First-principles data

We ran DFT (r2SCAN) on Ba₃Ag₉Ga₂ (Immm, orthorhombic) and found that its interband imaginary permittivity ε″ at 3 eV is 5.1 and its interband imaginary permittivity ε″ at 5 eV is 4.3.
When CeCr2B6 (Immm) is calculated with DFT (r2SCAN), the interband imaginary permittivity ε″ at 0.5 eV is 71, the interband imaginary permittivity ε″ at 0.75 eV is 69, the interband imaginary permittivity ε″ at 1 eV is 46, the interband imaginary permittivity ε″ at 1.25 eV is 33, the interband imaginary permittivity ε″ at 1.5 eV is 28 and the interband imaginary permittivity ε″ at 2 eV is 19.
We ran DFT (r2SCAN) on Cu2PtSe4 (Imma) and found that its interband imaginary permittivity ε″ at 0.5 eV is 30, its interband imaginary permittivity ε″ at 0.75 eV is 29, its interband imaginary permittivity ε″ at 1 eV is 17, its interband imaginary permittivity ε″ at 1.25 eV is 14, its interband imaginary permittivity ε″ at 1.5 eV is 14 and its interband imaginary permittivity ε″ at 2 eV is 16.
We ran DFT (r2SCAN) on BaNiSn₂Ge (I4mm, tetragonal) and found that its interband imaginary permittivity ε″ at 0.5 eV is 72, its interband imaginary permittivity ε″ at 0.75 eV is 38, its interband imaginary permittivity ε″ at 1 eV is 26, its interband imaginary permittivity ε″ at 1.25 eV is 20, its interband imaginary permittivity ε″ at 1.5 eV is 25 and its interband imaginary permittivity ε″ at 2 eV is 24.